PBEsol on HSE06 geometries run on HfO2 (space group Pca21), Mg on Hf's site next to a vacancy of O, charge +1, spin 1/2, on the O site with 3 Hf at a mean 2.10 Å, about C1 symmetry, nucleus: O with 2 Hf at 2.14 to 2.24 Å and 1 Mg at 2.24 Å, with the most spin (remark: this charge is never the stable one; the electron may be partly the host's own) finished: isotropic ¹⁷O hyperfine coupling a = -24.1 MHz, axial ¹⁷O hyperfine coupling b (A∥ = a + 2b) = -89.2 MHz, quadrupole coupling eQVzz/h of ¹⁷O = -9.36 MHz, net spin on the atom (in its Voronoi cell) = 0.600 electrons